Computed values

Calculations on a neutral Po-site vacancy (VPo) in Rb5AuO2Po (P4/mmm, no. 123) (36-atom supercell, referenced to the pure elements) with PBEsol yield a formation energy of 3.18 eV.
Calculations on Ni on the Mn site (NiMn) in MnRh2S4 (I41/amd, no. 141) (1 out of 4) with r2SCAN yield a net spin moment of the cell of 3 μB and a largest spin moment on one atom of 4.170 μB.